Computed values

monoclinic PtSnSe3 [C2/m, monoclinic] by r2SCAN+rVV10 → heat of formation -0.37 eV atom⁻¹
NbAu6Ni [P4/mmm] by PET-OMat-S (machine-learned potential) → heat of formation 0.10 eV atom⁻¹
Hf3TiS5Se3 [P3m1] by rev-vdW-DF2 → heat of formation -1.53 eV atom⁻¹
Cs3Rb2CuSbP [R3m] by revTPSS (remark: doubtful: it includes the strain energy of another functional's geometry) → heat of formation -0.28 eV atom⁻¹
monoclinic TiPdPt6 [C2/m, monoclinic] by LDA (remark: doubtful: it includes the strain energy of another functional's geometry) → heat of formation -0.45 eV atom⁻¹
CdMg3Se4 [I-42m] by PBEsol → heat of formation -1.05 eV atom⁻¹
B11 TiAu [P4/nmm] by PET-OMat-S (machine-learned potential) → heat of formation -0.45 eV atom⁻¹
rhombohedral Mg2Fe3Ga [R-3m, rhombohedral] by PET-OMat-S (machine-learned potential) → heat of formation -0.03 eV atom⁻¹
tetragonal MgGa2Se4 [P-42m, tetragonal] by LDA (remark: doubtful: it includes the strain energy of another functional's geometry) → heat of formation -0.74 eV atom⁻¹
triclinic Lu2ScAgO6 [P-1, triclinic] by PBEsol → heat of formation -2.77 eV atom⁻¹
trigonal NbMoSe4 [P-3m1, trigonal] by r2SCAN (remark: doubtful: it includes the strain energy of another functional's geometry) → heat of formation -0.84 eV atom⁻¹
Co3IrNi2 [P2/m] by PBEsol → heat of formation 0.04 eV atom⁻¹